β-germanium(IV) nitride in P63/m by AMSET (on r2SCAN's bands) -> electron mobility in the photodiode 386.6 cm²/(V s), photodiode hole mobility μ_h 11.7 cm²/(V s)
Mg2Te3Zn in Cc, wavelength: 355, thickness: 2000, diameter: 80, bias: 5, gap: HSE06, bands: semilocal, hole mobility: 270, shift: 0.58 by AMSET (on r2SCAN's bands) (remark: with an input set by hand) -> electron mobility in the photodiode 273.7 cm²/(V s)
Bi2PbSe4 in R-3m, wavelength: 780, thickness: 2500, diameter: 30, bias: 5, gap: HSE06, bands: semilocal, permittivity: 33.3 by AMSET (on r2SCAN's bands) (remark: with an input set by hand) -> electron mobility in the photodiode 491.9 cm²/(V s), photodiode hole mobility μ_h 134.1 cm²/(V s)
wurtzite zinc telluride in P63mc by AMSET (on r2SCAN's bands) -> electron mobility in the photodiode 730.0 cm²/(V s), photodiode hole mobility μ_h 68.7 cm²/(V s)
2H-tungsten telluride in P63/mmc by AMSET (on HSE06's bands) -> electron mobility in the photodiode 947.9 cm²/(V s), photodiode hole mobility μ_h 1117.6 cm²/(V s)
YPtBr in P-3m1, wavelength: 530, thickness: 600, diameter: 10, bias: 0.5, gap: HSE06, bands: semilocal by AMSET (on r2SCAN's bands) -> electron mobility in the photodiode 14.5 cm²/(V s), photodiode hole mobility μ_h 2.6 cm²/(V s)
orthorhombic silver(I) chromate by AMSET (on r2SCAN's bands) -> electron mobility in the photodiode 0.8 cm²/(V s), photodiode hole mobility μ_h 0.3 cm²/(V s)
Ac3AlS6 in Cmc21 by AMSET (on r2SCAN's bands) -> electron mobility in the photodiode 9.2 cm²/(V s), photodiode hole mobility μ_h 6.2 cm²/(V s)
Cl6HfHg3Se2 in P21/c by AMSET (on r2SCAN's bands) -> electron mobility in the photodiode 4.3 cm²/(V s), photodiode hole mobility μ_h 1.1 cm²/(V s)
Na2Sn(BO3)2 in R-3 by AMSET (on r2SCAN's bands) -> electron mobility in the photodiode 33.6 cm²/(V s), photodiode hole mobility μ_h 1.1 cm²/(V s)
CsInS2 in C2/c by AMSET (on r2SCAN's bands) -> electron mobility in the photodiode 25.2 cm²/(V s), photodiode hole mobility μ_h 1.0 cm²/(V s)
AcGaO3 in Pm-3m by AMSET (on r2SCAN's bands) -> electron mobility in the photodiode 127.7 cm²/(V s), photodiode hole mobility μ_h 6.3 cm²/(V s)